First-principles data

When hexagonal CsZnSb (space group P63/mmc, #194) is calculated with r2SCAN+rVV10 with independent particles and HSE06's gap, the electronic contribution to the relative permittivity at the independent-particle level is 8.80, the difference in optical absorption threshold between polarizations is 0.93 eV, the photovoltaic efficiency limit for an absorber thickness of 500 nm is 28.4 % and the abs. coeff. (589 nm) is 17.92 per μm.

We ran r2SCAN+D4 with independent particles and r2SCAN+D4's gap on ZnAs2 (space group Pna21) and found that its electronic contribution to the relative permittivity at the independent-particle level is 11.11 and its difference in optical absorption threshold between polarizations is 0.34 eV.

We ran r2SCAN with independent particles and r2SCAN's gap on orthorhombic SrCd3O4 (space group Cmmm, #65) and found that its electronic contribution to the relative permittivity at the independent-particle level is 5.22 and its difference in optical absorption threshold between polarizations is 0.15 eV.

We ran an independent-particle absorption spectrum (r2SCAN+D4, shifted to HSE06's gap) on orthorhombic antimony sulfobromide (SbSBr) (space group Pnma, #62) and found that its electronic contribution to the relative permittivity at the independent-particle level is 7.85, its static birefringence Δn (IPA) is 0.440, its zero-frequency IPA refractive index n(0) is 2.80 and its computed offset of the absorption edge above E_g is 0.22 eV.

We ran r2SCAN+rVV10 with independent particles and r2SCAN+rVV10's gap on tetragonal ordered Mg0.2Cd0.8Se (space group I-4, #82) and found that its electronic contribution to the relative permittivity at the independent-particle level is 6.15 and its difference in optical absorption threshold between polarizations is 0.01 eV.

When tetragonal CdZnGe2As4 (space group I-4, #82) is calculated with r2SCAN with independent particles and r2SCAN's gap, the electronic contribution to the relative permittivity at the independent-particle level is 14.97 and the difference in optical absorption threshold between polarizations is 0.08 eV.

When monoclinic Li2Cd3SiAs4 (space group C2, #5) is calculated with r2SCAN with independent particles and r2SCAN's gap, the electronic contribution to the relative permittivity at the independent-particle level is 11.90 and the difference in optical absorption threshold between polarizations is 0.11 eV.

We ran r2SCAN with independent particles and HSE06's gap on trigonal SrCa2Mg6N6 (space group P-3m1, #164) and found that its electronic contribution to the relative permittivity at the independent-particle level is 4.91, its constringence is 13.3, its difference in optical absorption threshold between polarizations is 0.06 eV, its photovoltaic efficiency limit for an absorber thickness of 500 nm is 3.3 % and its abs. coeff. (589 nm) is 0.00 per μm.